We ran r2SCAN+SOC on Mo<sub>3</sub>W<sub>5</sub> intermetallic (space group Pmm2, no. 25) and found that its heat of formation is 0.10 eV atom⁻¹.

We ran HSE06 on the barium gold zinc silicide BaAuZn<sub>2</sub>Si (space group I4mm, no. 107) and found that its heat of formation is -0.41 eV atom⁻¹.